{"formula": "barium palladium sulfide (BaPdS2)", "sg": "Cmcm, #63", "case": "S_i, at the chemical potential limit most favorable to the defect", "xc": "r2SCAN+rVV10 with HSE06 band edges", "midgap formation energy [eV]": 0.84}
{"formula": "BaSrMgSi2O7", "sg": "P21, #4", "case": "Al_Mg, at the chemical potential limit most favorable to the defect", "xc": "r2SCAN with HSE06 band edges", "midgap formation energy [eV]": -1.07}
{"formula": "yttrium gallium sulfide (Y3GaS6)", "sg": "Cmc21, #36", "case": "S_i, at the chemical potential limit most favorable to the defect", "xc": "r2SCAN with HSE06 band edges", "midgap formation energy [eV]": 1.26}
{"formula": "cesium telluride (Cs2Te3)", "sg": "Cmc21, #36", "case": "Br_Te, Wyckoff position 8b at (0.25, 0.33, 0.85), most favourable chemical potential limit for the defect", "xc": "r2SCAN+rVV10 with HSE06 band edges", "midgap formation energy [eV]": 0.53}
{"formula": "Ba2SiSe4", "sg": "P21/m, #11", "case": "V_Si, at the chemical potential limit most favorable to the defect", "xc": "r2SCAN+rVV10 with HSE06 band edges", "midgap formation energy [eV]": 0.94}
{"formula": "PdSO4", "sg": "C2/c", "case": "F on O's site, site 8f at 0.01 0.22 0.09, in the growth that favours it most", "xc": "r2SCAN with HSE06 band edges", "remark": "further charges may be stable", "midgap formation energy [eV]": 1.63}
{"formula": "BaGe2P2", "sg": "P42mc, #105", "case": "V_Ge, 4e (0.17, 0.5, 0.62), under optimal growth conditions for forming this defect", "xc": "r2SCAN with HSE06 band edges", "midgap formation energy [eV]": 1.39}
{"formula": "Hg2P2O7·2H2O", "sg": "P-1", "case": "Li on Hg's site, site 2i at 0.19 0.23 0.02, in equilibrium with the phases into which the crystal would decompose", "xc": "r2SCAN with HSE06 band edges", "remark": "further charges may be stable", "midgap formation energy [eV]": 0.93}
{"formula": "Ca5(BO3)3F", "sg": "Cm, #8", "case": "S_F, at the chemical potential limit most favorable to the defect", "xc": "r2SCAN with HSE06 band edges", "midgap formation energy [eV]": 1.45}
{"formula": "Y2ZnS4", "sg": "Pnma", "case": "Y vacancy, site 4c at 0.23 0.25 0.49, in the growth that favours it most", "xc": "r2SCAN with HSE06 band edges", "midgap formation energy [eV]": 2.12}
{"formula": "calcium bismuth selenide (Ca2Bi2Se5)", "sg": "P-3m1, #164", "case": "Se_Bi, at the chemical potential limit most favorable to the defect", "xc": "r2SCAN+rVV10 with HSE06 band edges", "remark": "further charges may be stable", "midgap formation energy [eV]": 1.02}
{"formula": "TmMoO4F", "sg": "C2/m, #12", "case": "Dy_Tm, at the chemical potential limit most favorable to the defect", "xc": "r2SCAN with HSE06 band edges", "midgap formation energy [eV]": 0.09}